Computed values

compound; theory; remark; reaction energy of formation from gaseous CH4 and gaseous H2 [eV]
CCHCHCHCC adsorbed on Rh(211); rev-vdW-DF2; this method missed its lab check; 5.54